First-principles data

According to HSE06, the (010) surface of TiMo3 in Cmmm (4.5 Å film) has a work function of 4.61 eV.
At the TASK level, the (001) surface of Ti2BN in Cmcm (9.0 Å film) shows a work function of 2.61 eV.
At the HSE06 level, intermetallic PtCu2(11-20) surface in P-3m1 (film thickness 6.7 Å) shows a work function of 4.46 eV.
At the TASK level, the (010) face of aluminum bismuth sulfide AlBiS2 in P2/c (film thickness 10.5 Å) (remark: doubtful) shows a work function of 4.96 eV.